GaZr2Te4 in P2/m, #10
functional: r2SCAN+rVV10
mean net atomic charge of Ga from Bader analysis: 0.46 e
mean net atomic charge of Zr from Bader analysis: 1.70 e
mean net atomic charge of Te from Bader analysis: -0.96 e